First-principles data

Ti2CAs in P6_3/mmc, aluminum substitutional on arsenic, 12.5% Al | DFT-r2SCAN | density of states within about 0.4 eV of the Fermi level 0.497 states/eV per atom